According to r2SCAN0, AlLaF₆ in R3̄m, rhombohedral has a V/N of 11.3 Å³/atom.
According to HSE06+D3, magnesium iodate in P3, trigonal has a heat of formation of -0.89 eV/atom.